Q: What does DFT-PBEsol give for a Co-on-Ni substitution in CaF2-type NiSi2 (remark: not checked against measurements)?
A: The relaxation volume is -3.1 Å³, the slope of the formation energy with tensile biaxial strain in the (001) plane is 18 meV/% and the slope of the formation energy with tensile strain under uniaxial stress along [100] is 5 meV/%.

Q: What does DD-r2SCAN give for a H–F defect pair (H_i–F_O) in zircon-type HfSiO4 (lowest formation energy configuration for each q) (remark: the pair may not be bound; not checked against measurements)?
A: The relaxation volume (charge +2, Fermi level at the valence band top) is 3.4 Å³, the relaxation volume (charge +2, Fermi level at the conduction band bottom) is 11.2 Å³, the slope of the formation energy with tensile biaxial strain in the (001) plane (charge +2, Fermi level at the valence band top) is -58 meV/%, the slope of the formation energy with tensile strain under uniaxial stress along [100] (charge +2, Fermi level at the valence band top, minimum over orientations) is -28 meV/% and the slope of the formation energy with tensile strain under uniaxial stress along [100] (charge +2, Fermi level at the valence band top, maximum over orientations) is -27 meV/%.

Q: What does DFT-HSE06 give for a missing Mg atom in MgO (lowest formation energy configuration for each q) (remark: not checked against measurements)?
A: The relaxation volume (charge 0) is 2.4 Å³.

Task: estimate the DFT-HSE06 result for a F–P defect pair (F_i–P_Ge) in zinc-blende Si0.5Ge0.5 (ordered phase of the alloy, minimum-energy defect configuration at each q) (remark: not checked against measurements).
Answer: relaxation volume (charge 0) 2.2 Å³, slope of the formation energy with tensile biaxial strain in the (001) plane (charge 0) -15 meV/%, slope of the formation energy with tensile strain under uniaxial stress along [110] (charge 0, minimum over orientations) -9 meV/% and slope of the formation energy with tensile strain under uniaxial stress along [110] (charge 0, maximum over orientations) -6 meV/%

Task: estimate the DFT-PBEsol result for Pd on Al's site in θ-CuAl2 [I4/mcm] (remark: not checked against measurements).
Answer: relaxation volume -3.3 Å³, slope of the formation energy with tensile biaxial strain in the (001) plane -33 meV/% and slope of the formation energy with tensile strain under uniaxial stress along [100] -11 meV/%

Q: What does RPBE give for Fe on Co's site in hcp Co [P63/mmc] (remark: this method missed its lab check)?
A: The relaxation volume is 1.1 Å³, the slope of the formation energy with tensile biaxial strain in the (001) plane is -4 meV/% and the slope of the formation energy with tensile strain under uniaxial stress along [100] is -1 meV/%.

Q: What does DFT-HSE06 give for a Tc-on-Si substitution in β-Si3N4 (lowest formation energy configuration for each q) (remark: not checked against measurements)?
A: The relaxation volume (charge 0) is 7.5 Å³.

Q: What does DFT-HSE06 give for a vacancy–vacancy defect pair (V_N–V_Ga) in GaN (lowest formation energy configuration for each q) (remark: not checked against measurements)?
A: The relaxation volume (charge -1, Fermi level at the valence band top) is -1.6 Å³, the relaxation volume (charge -1, Fermi level at the conduction band bottom) is -7.7 Å³, the slope of the formation energy with tensile biaxial strain in the (001) plane (charge -1, Fermi level at the valence band top) is 44 meV/%, the slope of the formation energy with tensile strain under uniaxial stress along [100] (charge -1, Fermi level at the valence band top, minimum over orientations) is -9 meV/% and the slope of the formation energy with tensile strain under uniaxial stress along [100] (charge -1, Fermi level at the valence band top, maximum over orientations) is 58 meV/%.

Task: estimate the DFT-HSE06 result for a vacancy–C defect pair (V_Si–C_Si) in Si (in the lowest-energy configuration along its migration path) (remark: a rival form or path lies close; the same calculation in r2SCAN missed its lab check).
Answer: relaxation volume (charge 0) -29.6 Å³

Task: estimate the DFT-PBEsol result for interstitial S in α-Al2O3 [R-3c] (in the lowest form on its migration path) (remark: a rival form or path lies close; not checked against measurements).
Answer: relaxation volume (charge +2, Fermi level at the valence band top) 19.8 Å³ and relaxation volume (charge +2, Fermi level at the conduction band bottom) 36.2 Å³

Q: What does DFT-HSE06 give for As on Si's site next to interstitial H in α-quartz SiO2 [P3221] (in its lowest form at each charge) (remark: not checked against measurements)?
A: The relaxation volume (charge 0) is 24.6 Å³, the slope of the formation energy with tensile biaxial strain in the (001) plane (charge 0) is -103 meV/%, the slope of the formation energy with tensile strain under uniaxial stress along [100] (charge 0, minimum over orientations) is -70 meV/% and the slope of the formation energy with tensile strain under uniaxial stress along [100] (charge 0, maximum over orientations) is -21 meV/%.

Task: estimate the DFT-PBEsol result for a Zn-on-Ni substitution in B31 NiSi (remark: not checked against measurements).
Answer: relaxation volume 5.2 Å³, slope of the formation energy with tensile biaxial strain in the (001) plane -104 meV/% and slope of the formation energy with tensile strain under uniaxial stress along [100] -7 meV/%

Task: estimate the DFT-r2SCAN result for a missing Al atom in Al3Ti [I4/mmm, #139] (D022, mult. 4, site sym. -4m2).
Answer: relaxation volume (108-site supercell) -2.2 Å³

Task: estimate the DFT-HSE06 result for interstitial H next to interstitial H in HfO2 [Pca21] (in its lowest form at each charge) (remark: not checked against measurements).
Answer: relaxation volume (charge -2, Fermi level at the valence band top) 6.4 Å³, relaxation volume (charge -2, Fermi level at the conduction band bottom) 3.6 Å³, slope of the formation energy with tensile biaxial strain in the (001) plane (charge -2, Fermi level at the valence band top) -43 meV/% and slope of the formation energy with tensile strain under uniaxial stress along [100] (charge -2, Fermi level at the valence band top) 66 meV/%

Task: estimate the DFT-r2SCAN result for a lattice vacancy in Mo [Im-3m, #229].
Answer: relaxation volume (216-site supercell) -6.3 Å³ and distance from the vacant site to the nearest Mo atom 2.71 Å

Task: estimate the DFT-HSE06 result for a vacancy–N defect pair (V_Y–N_O) in cubic Y2O3 [Ia-3, #206] (lowest formation energy configuration for each q) (remark: not checked against measurements).
Answer: relaxation volume (charge 0) 4.8 Å³

Q: What does DD-r2SCAN give for interstitial F next to interstitial H in CaF2 [Fm-3m] (in its lowest form at each charge) (remark: not checked against measurements)?
A: The relaxation volume (charge 0) is 8.9 Å³, the slope of the formation energy with tensile biaxial strain in the (001) plane (charge 0) is -76 meV/%, the slope of the formation energy with tensile strain under uniaxial stress along [110] (charge 0, minimum over orientations) is -38 meV/% and the slope of the formation energy with tensile strain under uniaxial stress along [110] (charge 0, maximum over orientations) is -4 meV/%.

Q: What does DFT-r2SCAN give for an O–Li defect pair (O_N–Li_Al) in AlN (lowest formation energy configuration for each q) (remark: not checked against measurements)?
A: The relaxation volume (charge -1, Fermi level at the valence band top) is 1.3 Å³, the relaxation volume (charge -1, Fermi level at the conduction band bottom) is -5.4 Å³, the slope of the formation energy with tensile biaxial strain in the (001) plane (charge -1, Fermi level at the valence band top) is -153 meV/%, the slope of the formation energy with tensile strain under uniaxial stress along [100] (charge -1, Fermi level at the valence band top, minimum over orientations) is -59 meV/% and the slope of the formation energy with tensile strain under uniaxial stress along [100] (charge -1, Fermi level at the valence band top, maximum over orientations) is -46 meV/%.

Task: estimate the r2SCAN (VASP) result for S on C's site at the double Shockley stacking fault (6,2) on (0001) in SiC [P63mc] (4H polytype, Zhdanov numbers counted towards the Si face, charge 0) (remark: the charge may not stay on the guest).
Answer: relaxation volume (far from the fault) 11.1 Å³

Task: estimate the DFT-r2SCAN result for an interstitial Mg atom in cubic BAs (in the lowest-energy configuration along its migration path) (remark: not checked against measurements).
Answer: relaxation volume (charge +2, Fermi level at the valence band top) 18.0 Å³ and relaxation volume (charge +2, Fermi level at the conduction band bottom) 15.7 Å³

Task: estimate the DD-r2SCAN result for a Li-on-In substitution in InP (lowest formation energy configuration for each q).
Answer: relaxation volume (charge -2, Fermi level at the valence band top) -7.9 Å³, relaxation volume (charge -2, Fermi level at the conduction band bottom) -36.0 Å³, slope of the formation energy with tensile biaxial strain in the (001) plane (charge -2, Fermi level at the valence band top) 32 meV/% and slope of the formation energy with tensile strain under uniaxial stress along [110] (charge -2, Fermi level at the valence band top) 16 meV/%

Q: What does DFT-PBEsol give for interstitial C in W [Im-3m] (in the lowest form on its migration path) (remark: this method missed its lab check)?
A: The relaxation volume is 8.1 Å³.

Q: What does DFT-r2SCAN give for an interstitial H atom in Mo3Si [Pm-3n, #223] (ground-state configuration, H adjacent to 4 Mo) (remark: rough, from a coarse k-mesh)?
A: The relaxation volume is 3.4 Å³.

Task: estimate the DFT-r2SCAN result for a vacancy–Zn defect pair (V_Cu–Zn_Cu) in Cu (in the lowest-energy configuration along its migration path) (remark: a rival form or path lies close; the same calculation in PBEsol missed its lab check).
Answer: relaxation volume -2.1 Å³